Computed values

crystal, space group, system, functional, remark, result
rhombohedral SrTiF₆ (strontium hexafluorotitanate), "R-3m, no. 166", -0.75% equibiaxial strain in (0001), r2SCAN, without LO-TO splitting, top zone-centre optical mode 638 cm^-1
cubic K₂NaIrF₆, "Fm-3m, no. 225", -, HSE06, -, formation energy per atom -2.45 eV per atom
tetragonal La₂Zn₂PSbO₂, "P4mm, no. 99", +1.5% strain applied along the [100] axis, PET-OMAD-S (machine-learned potential), -, volume 19.1 A^3/atom
rhombohedral MgHgO₂, "R-3m, no. 166", -, RPA@r2SCAN, doubtful: it includes the strain energy of another functional's geometry, formation energy per atom -1.70 eV per atom